| Compound | Symmetry | Case | Method | Surface energy [J m⁻²] |
|---|---|---|---|---|
| PtZnBi | F-43m | (100) surface | r2SCAN | 0.82 |
| AsCd₂Ge₂P₃ | C2 | (301̄) face | r2SCAN | 0.70 |